First-principles data

DFT-PBEsol predicts that a neutral vacancy on the O sublattice (next to 2 Cd and 4 Mg) in Cd1 Mg2 O4 Zn1 (space group P4/mmm) (cell size N_atoms = 32) has a theoretical max. energy gap near EF of 1.223 eV and a theoretical highest occupied to lowest unoccupied eigenvalue gap of 1.223 eV.
MACE-MPA-0 (machine-learned potential) predicts that a neutral Ga-on-Al antisite (site 2 of 2) in InGaAl2O6 (space group R3) (40-atom cell, from the pure elements) has a ΔEf of 2.96 eV.
PBE+D3(BJ) gives a neutral vacancy on the P sublattice in Al1 P1 S2 Se2 (space group P-4) (cell size N_atoms = 24) (remark: doubtful) a total magnetization of the cell of 0.483 μB and a highest spin moment of any atom of 0.061 μB.
PBE+D3 gives La2AlGaO6 (space group C2/m) an electron effective mass m* of 0.66 m_e.
RPBE+U gives Al2 Ga1 O12 Tl3 Zn3 (space group Cm) (remark: doubtful: it includes the strain energy of another functional's geometry) a formation energy referenced to the R3m phases of ZnTlGaO4 and ZnTlAlO4 of -2.321 meV atom⁻¹.
DFT-PBE gives the (010) surface of B2 Sc1 V1 (space group P21/m) (9.2 Å thick film) a theoretical electronic band gap of 0.00 eV.
DFT (LDA) predicts that a P-on-O substitution (1-fold site) in magnesium metavanadate (space group Amm2) (1/24 substitution) has a total magnetization of the cell of 1.007 μB and a highest spin moment of any atom of 0.797 μB.
PBE+D3(BJ) gives a 2D form of antimony sulfide (space group R-3m) (3 ML) an electron effective mass m* of 0.15 m_e.
HSE06@PBE predicts that a neutral S vacancy (site 1 of 2) in Zn6S2Se3Te (space group P3m1) (36-atom cell) has a theoretical highest occupied to lowest unoccupied eigenvalue gap of 1.056 eV.
DFT (r2SCAN) predicts that Si3Ge5 (space group P-43m) has a bulk elastic modulus of 81 GPa.
HSE06@PBE gives a sheet of BiSbTe3 (space group C2/m) (1 layer) an ionisation energy of 5.25 eV.
PET-MAD-S 1.6 (machine-learned potential) predicts that the (11-20) surface of copper indium oxide (space group R3m) (5.2 Å thick film) has a γ_surf of 0.88 J m-2.